Computed values

crystal; symmetry; method; result
AlSc3YLa3O12; P1; r²SCAN; "crystal density 5.71 g cm⁻³; E_compound − E_competing phases 36 meV atom⁻¹; cohesive energy Ec 7.03 eV/atom"
V2SrO4Se2; P1; r²SCAN; "crystal density 4.45 g cm⁻³; E_compound − E_competing phases 63 meV atom⁻¹; cohesive energy Ec 5.31 eV/atom; density of states at the Fermi level 0.17 per eV per atom"
NbInBiTe5; P-1; r2SCAN+rVV10; "crystal density 6.59 g cm⁻³; E_compound − E_competing phases 29 meV atom⁻¹; cohesive energy Ec 3.45 eV/atom; density of states at the Fermi level 0.12 per eV per atom"
RhAlBaO4; P2/c; r²SCAN; "crystal density 5.89 g cm⁻³; E_compound − E_competing phases 61 meV atom⁻¹; cohesive energy Ec 5.59 eV/atom"
Fe2LaSrHO5; P4/mmm; r2SCAN+U; "crystal density 5.92 g cm⁻³; E_compound − E_competing phases 101 meV atom⁻¹"
SnInSiN3; Pca21; r2SCAN+rVV10; "crystal density 5.72 g cm⁻³; E_compound − E_competing phases 101 meV atom⁻¹; cohesive energy Ec 4.70 eV/atom"
Al2FeGe; Pmma; r²SCAN; "crystal density 4.90 g cm⁻³; E_compound − E_competing phases 84 meV atom⁻¹; cohesive energy Ec 4.04 eV/atom; density of states at the Fermi level 0.09 per eV per atom"
InAgAsO5; P-1; r2SCAN+rVV10; "crystal density 6.02 g cm⁻³; E_compound − E_competing phases 216 meV atom⁻¹; cohesive energy Ec 3.97 eV/atom"
TiTeF8; Pbca; r2SCAN+rVV10; "crystal density 3.85 g cm⁻³; E_compound − E_competing phases 0 meV atom⁻¹; cohesive energy Ec 4.42 eV/atom"
Al5Mn8V11; P4/nmm; r²SCAN; "crystal density 5.68 g cm⁻³; cohesive energy Ec 4.25 eV/atom; density of states at the Fermi level 0.42 per eV per atom"
W7Ta; P4/mmm; r²SCAN; "crystal density 18.90 g cm⁻³; E_compound − E_competing phases 2 meV atom⁻¹; cohesive energy Ec 8.02 eV/atom; density of states at the Fermi level 0.31 per eV per atom"
Mn2CoB2; P4/mbm; r²SCAN; "crystal density 6.97 g cm⁻³; E_compound − E_competing phases 8 meV atom⁻¹; cohesive energy Ec 5.10 eV/atom; density of states at the Fermi level 0.34 per eV per atom"
ScSr4O5; C2/m; r²SCAN; "crystal density 4.19 g cm⁻³; E_compound − E_competing phases 72 meV atom⁻¹; cohesive energy Ec 5.53 eV/atom; density of states at the Fermi level 0.07 per eV per atom"
MgWMo2Se6; P-1; r2SCAN+rVV10; "crystal density 7.11 g cm⁻³; E_compound − E_competing phases 117 meV atom⁻¹; cohesive energy Ec 4.57 eV/atom; density of states at the Fermi level 0.19 per eV per atom"
LaBaO2; P2/m; r²SCAN; "crystal density 5.82 g cm⁻³; E_compound − E_competing phases 113 meV atom⁻¹; cohesive energy Ec 5.80 eV/atom; density of states at the Fermi level 0.16 per eV per atom"
Au3FeAs; I4/mmm; r2SCAN+rVV10; "crystal density 13.98 g cm⁻³; cohesive energy Ec 3.77 eV/atom; density of states at the Fermi level 0.387 per eV per atom"